cubic Ti3Sn (space group No. 221), -1.5% uniaxial strain along [001]
functional: DFT (PBE)
remark: without LO-TO splitting
highest optical phonon frequency at Γ: 247 cm^-1

rutile ZnF2 (space group P42/mnm)
functional: PBE+D3(BJ)
calculated bandgap energy: 3.4 eV
measured: band gap 7.0 eV

ferroelectric LN (space group No. 161)
functional: MACE-MPA-0 (machine-learned potential)
wavenumber of the lowest-lying optical phonon at the Brillouin zone centre (negative if imaginary): 128.6 cm^-1

monoclinic Mg6CdZnO8 (space group No. 10), +1% biaxial strain in the (010) plane
functional: PET-MAD-S 1.6 (machine-learned potential)
volume per atom: 10 Å^3/atom

NaPbFe2F9 (space group C2/c)
functional: r2SCAN meta-GGA
maximum atom-resolved spin moment: 4.270 Bohr magnetons

WMo2Ni2 (space group C2/m)
functional: DFT (PBE)
a: 8.805 Å
b-axis lattice constant: 2.634 Å
c-axis lattice parameter: 6.682 Å
ρ: 11.74 g/cc
mean NN distance: 2.604 Å
conventional unit cell angle β: 115.8 degrees

triclinic SbI3Cl8 (space group No. 2), +1% uniaxial strain along [100]
functional: PBE+D3
strain energy per atom: 0.064 meV per atom
applied uniaxial stress (σ > 0 for tension): 0.084 GPa

trigonal SnSSe (space group No. 156), P3m1 order with 40% unlike pairs
functional: PET-OMat-S+D3(BJ) (machine-learned potential)
volume per atom: 24 Å^3/atom

monoclinic Bi3Sb (space group No. 8)
functional: DFT (PBE)
a: 8.408 Å
b-axis lattice constant: 4.529 Å
c-axis lattice parameter: 7.848 Å
ρ: 8.741 g/cc
mean NN distance: 3.047 Å
conventional unit cell angle β: 107.9 degrees

cesium silver indium chloride double perovskite, +1.5% biaxial strain in the (001) plane
functional: DFT (PBEsol)
strain energy per atom: 1.762 meV per atom
half-trace of the in-plane stress tensor (compression negative): 0.627 GPa

As2Te3, sheet, +2.4% biaxial strain in its plane
functional: HSE06@PBE
E_vac − E_CBM: 4.4 eV

CuHFCl (space group R3m)
functional: DFT-LDA
calculated smallest valence-to-conduction band gap at the same k-point: 0.999 eV